| Compound | Symmetry | Case | experiment | Method | Remark | E_surf [J m⁻²] |
|---|---|---|---|---|---|---|
| monoclinic SrMg3SnN4(0 1 0) | #8 | 3.4 Å film | - | PET-OMAD-S (machine-learned potential) | - | 1.30 |
| PdAg5 | Cmmm | (100) surface, 8.1 Å film | - | EAM (force field) | - | 1.06 |
| SrOs2O6 | P-31m | (10-11) surface, 3.4 Å film | - | PBEsol | - | 0.75 |
| tetragonal Ta2Nb(1 0 0) | #139 | 8.2 Å film | - | HISS+SOC | doubtful: it includes the strain energy of another functional's geometry | 2.66 |
| orthorhombic Ca2MgPd2(1 0 0) | #71 | 4.3 Å film | - | PBEsol | - | 0.91 |
| hexagonal Co(0001) | #191 | 6.4 Å film | Co (Fm-3m): mean surface energy = 2.282 J/m² (high temperature, near melting point) | LDA | - | 3.42 |
| orthorhombic LaBi2Sb2(1 1 0) | #63 | 8.8 Å film | - | LDA | doubtful: it includes the strain energy of another functional's geometry | 0.64 |
| trigonal CoAg3Cu2(11-20) | #156 | 6.8 Å film | - | EAM (force field) | - | 1.26 |
| trigonal KLiRhF6(11-20) | #149 | 10.5 Å film | - | r2SCAN+D3(BJ) | doubtful: it includes the strain energy of another functional's geometry | 0.92 |
| orthorhombic Bi2SSe2(1 0 0) | #62 | 11.5 Å film | - | r2SCAN | - | 0.13 |
| ScHfP2 | R-3m | (11-20) surface, 12.9 Å film | - | HSE06 | doubtful: it includes the strain energy of another functional's geometry | 1.71 |
| monoclinic BaH4O2Br2(0 0 1) | #15 | 15.2 Å film | - | r2SCAN-L | doubtful: it includes the strain energy of another functional's geometry | 0.23 |
| tetragonal BaPt4Si4(1 0 0) | #87 | 12.7 Å film | - | r2SCAN | - | 1.27 |
| monoclinic Au2Ag12In5(1 1 0) | #12 | 13.3 Å film | - | optPBE-vdW | doubtful: it includes the strain energy of another functional's geometry | 0.79 |
| tetragonal MgZr2Sn(1 0 0) | #139 | 4.3 Å film | - | HSE06 | doubtful: it includes the strain energy of another functional's geometry | 1.38 |
| BaMg2Si2 | I4/mmm | (100) surface, 11.5 Å film | - | HSE06 | doubtful: it includes the strain energy of another functional's geometry | 0.96 |
| orthorhombic Sc3CuO(1 1 0) | #63 | 12.5 Å film | - | PBEsol | - | 1.54 |
| hexagonal LaV6Sn6(10-11) | #191 | 12.7 Å film | - | r2SCAN | - | 1.40 |
| rhombohedral LiCrSe2(11-20) | #166 | 7.3 Å film | - | r2SCAN | - | 0.83 |
| NiSn | P6/mmm | (10-11) surface, 5.2 Å film | - | SevenNet-0 (machine-learned potential) | - | 0.89 |
| MgLa2Zn | Fm-3m | (110) surface, 8.0 Å film | - | r2SCAN+D3(BJ)-ATM | - | 0.89 |
| trigonal TaTi2O6(11-20) | #162 | 5.0 Å film | - | PBEsol | - | 1.01 |
| hexagonal NiGe(10-10) | #191 | 5.7 Å film | - | r2SCAN | - | 1.48 |
| monoclinic PtPd5(0 1 0) | #12 | 4.1 Å film | - | PET-MAD-S 1.6 (machine-learned potential) | - | 1.83 |